Simulation summary

Al3Ni2Mn (P4/mmm, #123)
functional: AM05
volume per atom: 12.0 Å³ per atom

TiAg2BeSe4 (I-4, #82), at p = 3 GPa
functional: SevenNet-0 (machine-learned potential)
volume per atom: 22.8 Å³ per atom